DFT results

Compound  Symmetry  Case  Theory  Result  observed
MgPtAl5  P4/mmm  neutral Al-on-Mg antisite, 28-atom cell  OFR2  density of states within about 0.4 eV of the Fermi energy 0.341 states/eV per atom  -
NbMo3Cu2Al6  P3m1  -  r2SCAN  density of states within about 0.4 eV of the Fermi energy 0.413 states/eV per atom; energy of mixing ΔE_mix (reference states: Nb2CuAl3 and Mo2CuAl3, both in space group P63/mmc) -7.330 meV per atom  -
Sc8Se  P-62m  neutral Sc-site vacancy (13-fold site), 27-atom cell  vdW-DF3-opt2  density of states within about 0.4 eV of the Fermi energy 1.325 states/eV per atom  -
K2HF  R-3m  neutral Cu interstitial, 52-atom cell  HSE06  calculated maximum gap around the Fermi energy 3.873 eV; calculated gap between the highest occupied and lowest unoccupied levels 0.000 eV  -
KFeAs(100) surface  P4/nmm  5.8 Å film  PBEsol  magnetic moment 0.75 μB per atom  -
Cs2CuAuI6  I4/mmm  neutral I vacancy (6-fold site), 30-atom cell  DD-r2SCANH  calculated maximum gap around the Fermi energy 1.732 eV; calculated gap between the highest occupied and lowest unoccupied levels 1.027 eV; net spin magnetic moment per cell 1 Bohr magnetons; largest local spin magnetic moment μ_spin 0.324 Bohr magnetons  -
monoclinic In2Ge2O7  -  Li incorporated on the In sublattice, 1 in 6  r2SCAN  calculated maximum gap around the Fermi energy 2.057 eV; calculated gap between the highest occupied and lowest unoccupied levels 0.224 eV  undoped In2Ge2O7 (C2/m): band gap 4.43 eV
Rh8Al(110) surface  I4/mmm  5.7 Å film  r2SCAN  work function Φ 4.79 eV  -